First-principles data

formula, space group, method, result
Ba2Mg3Al, R-3m, r²SCAN, DOS near EF (about ±0.4 eV) 0.761 states/eV per atom
Co2Zr3Si4, "C2/m, no. 12", r²SCAN, a-axis lattice constant 9.953 Å; unit cell dimension b 3.867 Å; lattice parameter c 7.506 Å; interaxial angle β in the conventional cell 108.2 °